We ran DD-RSH-CAM on a W_i center in β-moly disilicide and found that its shortest W–Si separation, defect charge +2 is 2.28 angstrom and its shortest W–Si separation, defect charge 0 is 2.24 angstrom.
We ran r2SCAN+rVV10 on SiH2(NEt2)2 adsorbed on α-cristobalite SiO2(101) with 4.9 Si-CH3 per nm² (molecularly adsorbed at 0.61 per nm²) and found that its net charge of the adsorbed species by Bader partitioning is 0.02 e and its shift in the local vacuum level above the surface upon adsorption is -0.10 eV.
We ran r2SCAN+rVV10 on an antiparallel bilayer of SnS2 sliding from AbC AcB to AbC BaC stacking (at -2% biaxial strain, sites lettered from the bottom, anions in capitals) (remark: not checked against measurements) and found that its shear domain wall energy (Frenkel-Kontorova model) is 0.737 eV/nm, its tensile DW energy (FK model) is 1.214 eV/nm and its tensile domain wall width (Frenkel-Kontorova model) is 6.97 nm.
We ran r2SCAN-D4//ωB97X-D3(BJ) on the gas-phase ion-pair formation e⁻ + Hf(NMe2)(OH)3 → Hf(NMe2)(OH)2⁺ + OH⁻ + e⁻ (remark: not checked against measurements) and found that its thermochemical onset at 0 K is 9.87 eV.
We ran transition-state theory on optB88-vdW//r2SCAN+rVV10 on bis(ethylcyclopentadienyl)ruthenium adsorbed on a full inhibitor layer of trimethoxy(propyl)silane (bound by Si(nPr)(OMe)3 + H* → SiC5H13O2* + CH4O; 2.5 per nm²) on amorphous HfO2 with 6.7 OH per nm² (1.19 nm² cell) (remark: not checked against measurements; one patch of a glass that a learned potential made; with estimated vibrations) and found that its Arrhenius activation energy Ea,des for desorption of the intact molecule, T = 250 °C is 0.85 eV, its 150 °C rate constant for desorption as the intact molecule, as log10(k/s⁻¹) is 8.1, its 250 °C rate constant for desorption as the intact molecule, as log10(k/s⁻¹) is 10.1 and its 350 °C rate constant for desorption as the intact molecule, as log10(k/s⁻¹) is 11.4.
We ran optB88-vdW//rev-vdW-DF2 on CH2CCH2 on the (111) surface of copper (remark: the same calculation in rev-vdW-DF2 missed its lab check on binding energies) and found that its adsorption Gibbs free energy ΔG_ads(T, p) at T = 200 °C and p = 10 Pa, harmonic approximation is 0.67 eV, its adsorption Gibbs free energy ΔG_ads(T, p) at T = 300 °C and p = 10 Pa, harmonic approximation is 0.93 eV and its adsorption Gibbs free energy ΔG_ads(T, p) at T = 400 °C and p = 10 Pa, harmonic approximation is 1.18 eV.
When O bound to the Al vacancy in trinickel aluminide (Pm-3m, #221) is calculated with r2SCAN+rVV10 on rescaled r2SCAN geometries (remark: not checked against measurements; run without spin, though r2SCAN would give the crystal moments), the base-10 logarithm of the number of vacancies per host atom needed to bind half of the oxygen atoms at 100 °C is -16.2, the base-10 logarithm of the number of vacancies per host atom needed to bind half of the oxygen atoms at 400 °C is -9.4 and the base-10 logarithm of the number of vacancies per host atom needed to bind half of the oxygen atoms at 800 °C is -6.2.
We ran r2SCAN on r2SCAN+rVV10 geometries on a surface Si atom (bonded to 3 Co and 2 Si, and to F of the adsorbate; level with the adsorbate-free surface's top heavy atom; one of 2 alike) beside intact adsorbed TiF4 on uncovered (111) face of CoSi2 with a terminal silicon–cobalt–silicon trilayer (adsorbed at an areal density of 0.91/nm²) and found that its initial-state Bader charge of Si (no core hole) is 1.00 e and its final-state Bader charge of Si, including the core-hole charge is 0.15 e.
When the reaction O-H* + SiPh(OMe)3 → O-SiPh(OMe)2* + MeOH (SiPh(OMe)3 = trimethoxy(phenyl)silane) on amorphous Al2O3 with 7.2×10¹⁴ OH/cm² (lateral cell area: 2.22 nm²) is calculated with rev-vdW-DF2//r2SCAN+rVV10 (remark: r2SCAN+rVV10 missed its lab check on barriers; a higher saddle may lie on the way; a lower path may exist; an unconfirmed saddle; one patch of a glass that a learned potential made; the saddle may be that of another motion; the slab has a lower form), the activation barrier relative to the adsorbed state is 0.40 eV and the apparent activation energy relative to the separated reactants is -1.07 eV.
We ran LAK on r2SCAN geometries on an O atom (bonded to 1 In, 2 Ga and 1 Zn; to 1 In and 3 Ga without the defect; 2.85 Å from the defect) at interstitial H (charge +1; as a hydroxyl; nearest metals Zn at 2.5 Å, Zn at 2.6 Å, Ga at 2.7 Å, In at 2.7 Å and In at 2.9 Å) in amorphous In-Ga-Zn oxide (In:Ga:Zn = 2:2:1) (remark: such values missed their lab check; a learned potential made the glass) and found that its ¹⁷O quadrupole coupling C_Q (eQV_zz/h) is 2.56 MHz.
When a pair of Al atoms, each substituting for Ir, in iridium (Fm-3m, #225) (4.72 Å pair in a 108-site cell, parent sites 4.72 Å apart, 2 host atoms common to both first shells) is calculated with PBEsol on rescaled r2SCAN geometries (remark: the same calculation in r2SCAN missed its lab check on indium's pairs in Cu and Ag), the binding energy (positive for attraction) is -0.047 eV.
When Cl substituting for Al at the metastable form of the coincidence interface of Al3Sc(111) with N-terminated wurtzite AlN(000-1) (one solute atom per 1.16 nm², matched at 4:13 surface cells, rotated by 13.9°, AlN strained by 3.2% and 3.2%) is calculated with r2SCAN meta-GGA (remark: this method missed its lab check; an idealized interface, with no sites tried inside the AlN; the clean interface may be only metastable; the fracture surfaces are metastable; the conductor would break within itself first; includes a transfer of charge that parted faces wouldn't have), the Δ(2γ_int) per solute atom in the Rice-Wang model, solute on the AlN fracture surface (negative = embrittling) is 0.39 eV and the change in interfacial work of separation ΔW_sep per area, solute on the AlN side after fracture is 0.05 J/m2.
We ran RPBE//rev-vdW-DF2 on SiI2 adsorbed on Si-terminated PtSi(011) (axes b < a < c) (remark: the same calculation in rev-vdW-DF2 missed its lab check on binding energies) and found that its adsorption Gibbs free energy ΔG_ads(T, p) at T = 200 °C and p = 10 Pa, harmonic approximation is 0.01 eV, its adsorption Gibbs free energy ΔG_ads(T, p) at T = 300 °C and p = 10 Pa, harmonic approximation is 0.28 eV and its adsorption Gibbs free energy ΔG_ads(T, p) at T = 400 °C and p = 10 Pa, harmonic approximation is 0.55 eV.
We ran a collision-limit estimate on CCSD(T)//PBE0-D3(BJ) on the gas-phase reaction SnH3Me → SnH2Me + H (remark: not checked against measurements) and found that its log10(k∞,max/s⁻¹) at 200 °C is -18.3, its log10(k∞,max/s⁻¹) at 300 °C is -12.1 and its log10(k∞,max/s⁻¹) at 400 °C is -7.7.
We ran r2SCAN meta-GGA on the (Zn_Sn + Ta_Sn) complex in rutile tin(IV) oxide (P42/mnm, #136) (charge state -1) and found that its average Bader charge of 2 Sn atoms 4.5 Å from the defect center is 2.57 e, its Bader effective charge of an individual Sn atom at a distance of 4.7 Å from the defect center is 2.58 e and its Bader effective charge of an individual Sn atom at a distance of 4.9 Å from the defect center is 2.58 e.
We ran rev-vdW-DF2//r2SCAN+rVV10 on the reaction HfCp(NMe2)3 → Hf(C5H5)(NMe2)2* + NMe2* (HfCp(NMe2)3 = (cyclopentadienyl)tris(dimethylamido)hafnium) at a full inhibitor layer of butylamine (bound by BuNH2 → C4H10N* + ½ H2; 2.5 per nm²) on bare Ru(0001) (1.57 nm² cell) (remark: not checked against measurements; the inhibitors move aside, over an unknown barrier) and found that its ΔE_rxn (separated reactants → adsorbed products) is 0.36 eV.